First-principles data

- monoclinic Li2ZrO3, structure relaxed at the r²SCAN level: AFQMC cohesive energy (Ec) 5.95 eV per atom
- Ca2N (R-3m): r²SCAN cohesive energy (Ec) 3.88 eV per atom
- ScMn2 Laves phase: r²SCAN cohesive energy (Ec) 3.62 eV per atom
- cubic Laves phase LaAl2 (Fd-3m): r²SCAN cohesive energy (Ec) 4.25 eV per atom
- monoclinic CuF2: r²SCAN cohesive energy (Ec) 3.72 eV per atom; vs experiment: cohesive energy 3.55 eV per atom (heats of formation)
- luberoite (Pt5Se4): r2SCAN+rVV10 cohesive energy (Ec) 4.96 eV per atom
- α-NbO2: r2SCAN+rVV10 cohesive energy (Ec) 6.99 eV per atom; vs experiment: cohesive energy 6.9272 eV per atom (tetragonal, 0 K)
- B4C (Cm), structure relaxed at the r²SCAN level: diffusion Monte Carlo cohesive energy (Ec) 6.48 eV per atom; vs experiment: B4C (R-3m): cohesive energy 6.26 eV per atom
- Y5Si3 (P6_3/mcm), structure relaxed at the r²SCAN level: RPA cohesive energy (Ec) 5.14 eV per atom
- ZnAl2O4 spinel (Fd-3m): r²SCAN cohesive energy (Ec) 5.76 eV per atom
- PdSn2 (I4_1/acd): r²SCAN cohesive energy (Ec) 3.84 eV per atom
- AgIO3 (Pca2_1): r2SCAN+rVV10 cohesive energy (Ec) 3.00 eV per atom
- Y3Fe5O12 (Ia-3d): r2SCAN+rVV10 cohesive energy (Ec) 6.19 eV per atom
- Heusler Ni2ZrAl: r²SCAN cohesive energy (Ec) 5.25 eV per atom
- CsCl-type HfCo: r²SCAN cohesive energy (Ec) 5.99 eV per atom
- ScAg2 (I4/mmm), structure relaxed at the r²SCAN level: RPA cohesive energy (Ec) 3.43 eV per atom
- LiEuPSe4 (Ama2): r²SCAN cohesive energy (Ec) 3.52 eV per atom
- marcasite-type OsAs2: r²SCAN cohesive energy (Ec) 4.90 eV per atom
- Heusler Ru2HfSn (Fm-3m): r²SCAN cohesive energy (Ec) 6.24 eV per atom
- tetragonal LaOCl (P4/nmm): r²SCAN cohesive energy (Ec) 6.20 eV per atom
- orthorhombic As2O5: r²SCAN cohesive energy (Ec) 4.06 eV per atom; vs experiment: cohesive energy 4.32 eV per atom
- CaC2-type KO2: r²SCAN cohesive energy (Ec) 3.12 eV per atom
- defect chalcopyrite HgIn2Te4 (I-4): r²SCAN cohesive energy (Ec) 2.46 eV per atom
- BaCuB2O5 (C2): r²SCAN cohesive energy (Ec) 6.02 eV per atom